DFT results

Task: estimate the PBEsol result for lead at the titanium position in L12 TiAl3 (Pm-3m, no. 221) (1/8 substitution).
Answer: ΔE_sub 3.75 eV

Task: estimate the r2SCAN result for Co5Ir7 (Cmmm, no. 65).
Answer: ρ_calc 17.54 g/cm^3, mean NN distance 2.561 Å, lattice parameter a 5.278 Å, unit-cell edge length b 15.79 Å, cell length c 3.726 Å and mean bond length at the Co site for 12-fold coordination 2.618 Å

Q: What does PBEsol give for Mg2RhAl3 (P6_3/mmc, no. 194)?
A: The heat of formation is -0.42 eV atom⁻¹.

Q: What does PBEsol+D3(BJ) give for Ag3ScAl2O6 (C2/m, no. 12)?
A: The V/N is 11.5 Å3/atom.

Task: estimate the SevenNet-0 (machine-learned potential) result for Ti3Sn5O16 (C2, no. 5).
Answer: Hill-averaged shear modulus G_H 70.38 GPa, Hill Young's modulus E_H 185.5 GPa, maximum zone-centre vibrational frequency of the computational cell 738.7 cm-1, mixing enthalpy with respect to Pbcn TiO2 and Pbcn SnO2 16.61 meV atom⁻¹, ν_H 0.318 and longitudinal acoustic velocity (polycrystalline average) 6.704 km s⁻¹

Q: What does r2SCAN+D3(BJ)-ATM give for the (11-20) surface of MgCdSeTe (R3m) (8.8 Å film)?
A: The theoretical energy band gap is 2.41 eV.

Task: estimate the r2SCAN result for Cs2AuH5 (I4mm).
Answer: theoretical minimum direct band gap 1.635 eV

Task: estimate the r2SCAN result for Ti2CuAl (P3m1, no. 156).
Answer: DOS near E_F (about ±0.4 eV) 0.859 states/eV per atom

Q: What does r2SCAN+rVV10 give for Co8Sn (I4/mmm, no. 139)?
A: The DOS near E_F (about ±0.2 eV) is 0.621 states/eV per atom, the spin polarization ratio near the Fermi energy is -53.69 % and the largest single-site spin moment (m_max) is 1.879 μ_B.

Q: What does SevenNet-0 (machine-learned potential) give for PtBi2Se (R-3m, no. 166) (remark: doubtful: it relaxed to a cell whose proportions differ from the given one's by over 8%)?
A: The V/N is 26.4 Å3/atom.

Task: estimate the vdW-DF result for the (10-10) surface of Rb2NaIrBr6 (P-3m1) (6.4 Å film).
Answer: theoretical energy band gap 1.92 eV

Q: What does HISS give for As substituting for S in a sheet of TaS2 (1 in 24) (remark: doubtful: the cells may differ in a second way, such as a distortion that only some of them made, so their differences needn't come from the stated change)?
A: The DOS near E_F (about ±0.4 eV) is 0.211 states/eV per atom.

Q: What does SCAN0 give for perovskite YGaO3?
A: The theoretical energy band gap is 6.96 eV.

Q: What does r2SCAN+D3(BJ)-ATM give for a neutral Rh vacancy in Nb2RhAl3 (P63/mmc) (36-atom cell)?
A: The DOS near E_F (about ±0.4 eV) is 0.583 states/eV per atom.

Task: estimate the LDA result for a (110)-oriented film of AgBSe2 (around 8 Å in thickness, indices relative to the ordered structure's axes, outermost Se exchanged for Te).
Answer: electron affinity (EA) 3.96 eV

Q: What does TM give for germanium at the indium position in Mg2InPN4 (Pmn2_1, no. 31) (1/8 substitution)?
A: The total spin moment m_s of the cell is 0.925 μ_B and the largest single-site spin moment (m_max) is 0.200 μ_B.